crystal  space group  theory  remark  B$_{0}$ [GPa]
cubic MgHfNi$_{4}$  F$\bar{4}$3m  DFT-PBEsol  -  174
AuGaTe2  P1  DFT-r2SCAN  doubtful: it relaxed to a cell whose proportions differ from the given one's by over 8%  16
NbPd2Pt  P4/mmm  MACE-MPA-0 (machine-learned potential)  -  185
rhombohedral Ge$_{3}$C  R3m  PET-OMAD-S (machine-learned potential)  -  95